Computed values

compound, case, theory, remark, result
amorphous SiO2 with 4.1 OH per nm², "trihydrido(trimethylamine)aluminium adsorbed on a full inhibitor layer of (dimethylamino)trimethylsilane (bound by SiMe3(NMe2) + H* → SiC3H9* + C2H7N; 2.8 per nm²), 1.45 nm² cell, gas at 10 Pa", transition-state theory on HSE06-D3(BJ)//r²SCAN+rVV10, not checked against measurements; one patch of a glass that a learned potential made; the slab has a lower form; with estimated vibrations, "log10 of the equilibrium fractional coverage by the intact molecule, ignoring reactions (250 °C) -8.5"
"a-HfO2 with chemisorbed Mo(NMe2)3 (OH: 6.7 nm⁻², bound through O, formed from Mo(NMe2)4 + O-H* with HNMe2 released)", "H2 adsorbed, 1.19 nm² cell, gas at 10 Pa", transition-state theory on optB88-vdW//r²SCAN+rVV10, not checked against measurements; one patch of a glass that a learned potential made; the precursor's own reaction is doubtful, "log10 of the equilibrium fractional coverage by the intact molecule, ignoring reactions (250 °C) -8.0"
"Ru (0001), bare", "bis(ethylcyclopentadienyl)ruthenium adsorbed on a full inhibitor layer of pinacolborane (bound by HBpin → BC6H12O2* + ½ H2; 2.5 per nm²), less one molecule per cell,, 1.57 nm² cell, gas at 10 Pa", transition-state theory on rev-vdW-DF2//r²SCAN+rVV10, not checked against measurements; with estimated vibrations, "log10 of the equilibrium fractional coverage by the intact molecule, ignoring reactions (250 °C) -9.6"
bare TiN(100) surface, "MoCl5 adsorbed on a full inhibitor layer of benzoic acid (bound by PhCOOH → C7H5O2* + ½ H2; 5.6 per nm²), less one molecule per cell,, 1.78 nm² cell, gas at 10 Pa", transition-state theory on rev-vdW-DF2//r²SCAN+rVV10, "not checked against measurements; each molecule is taken to wait as the bound ion; the adsorbed precursor is ionized, so this holds only at about one per cell; with estimated vibrations", "log10 of the equilibrium fractional coverage by the intact molecule, ignoring reactions (400 °C) -1.9"